First-principles data

Calculations on Hf6Na2CsN9 [C2/m] with r²SCAN yield a calculated VBM–CBM gap of 2.0 eV.

Calculations on HfNiF7 [P212121] with HSE yield a calculated VBM–CBM gap of 3.2 eV.